When a Si dangling bond (backed by two Si and one Ge, a model of the Pb1 centre) with added H near the interface of SiO2 on pseudomorphic Si0.5Ge0.5(001) with the in-plane lattice constant of Si (1.0 Å into the Si0.5Ge0.5 from interface 1) is calculated with DFT (r2SCAN) (remark: one site in one model; this method missed its lab check), the Si-H bond length (charge state 0) is 1.474 Å, the harmonic Si-H stretch wavenumber (charge state 0) is 2289 cm-1, the anharmonic Si-H stretch wavenumber (charge state 0) is 2229 cm-1, the harmonic Si-D stretch wavenumber (charge state 0) is 1647 cm-1 and the anharmonic Si-D stretch wavenumber (charge state 0) is 1616 cm-1. When a regular Si-Si bond with added H and Cl near the interface of Si4O5N2 on Si(001) (1.0 Å into the Si from interface 1) is calculated with DFT (r2SCAN) (remark: one site in one model; the defect moves or rebonds away from this site; this method missed its lab check), the Si-H bond length (charge state 0) is 1.487 Å, the harmonic Si-H stretch wavenumber (charge state 0) is 2180 cm-1, the anharmonic Si-H stretch wavenumber (charge state 0) is 2113 cm-1, the harmonic Si-D stretch wavenumber (charge state 0) is 1569 cm-1 and the anharmonic Si-D stretch wavenumber (charge state 0) is 1533 cm-1. When a threefold-coordinated Si site (two Si neighbors, one O neighbor) with H added to its dangling bond near the HfSiO4/Si(001) boundary (0.6 Å into the Si from interface 2, the lower (001) face of Si against HfSiO4) is calculated with DFT (r2SCAN) (remark: one site in one model; this method missed its lab check), the Si-H bond length (charge state 0) is 1.477 Å, the harmonic Si-H stretch wavenumber (charge state 0) is 2268 cm-1, the anharmonic Si-H stretch wavenumber (charge state 0) is 2208 cm-1, the harmonic Si-D stretch wavenumber (charge state 0) is 1632 cm-1 and the anharmonic Si-D stretch wavenumber (charge state 0) is 1601 cm-1.